Computed values

Q: What does r²SCAN give for an O atom (bonded to 2 In and 2 Zn; 3.71 Å from the defect) at interstitial H (charge -1; as a hydroxyl; nearest metals Zn at 2.5 Å, In at 2.5 Å, Zn at 2.5 Å, In at 2.9 Å and Zn at 3.1 Å) in amorphous ternary oxide containing indium and zinc in a mole ratio of 2 to 1 (remark: not checked against measurements; a learned potential made the glass; it may ionize in a larger cell; metals trap two of the electrons, and in HSE06 such forms are almost never as stable as charge +1; without the cell's charged background, about 0.2 eV higher per unit of positive charge; with the core hole its sign may differ)?
A: The initial-state O 1s binding-energy shift (relative to its element's mean in the defect-free film) is 0.06 eV and the initial-state O 1s binding-energy shift (relative to the same atom without the defect) is 0.14 eV.

Q: What does r²SCAN give for an O atom (bonded to 1 In and 3 Zn; 2.70 Å from the defect) at an O vacancy (charge +2; the missing O was bonded to 2 In and 2 Zn; nearest metals Zn at 2.3 Å, Zn at 2.4 Å, In at 2.5 Å, In at 2.6 Å and Zn at 2.9 Å) in amorphous ternary oxide containing indium and zinc in a mole ratio of 1 to 3 (remark: not checked against measurements; a learned potential made the glass; without the cell's charged background, about 0.2 eV higher per unit of positive charge; with the core hole its sign may differ)?
A: The initial-state O 1s binding-energy shift (relative to its element's mean in the defect-free film) is 0.45 eV and the initial-state O 1s binding-energy shift (relative to the same atom without the defect) is 0.53 eV.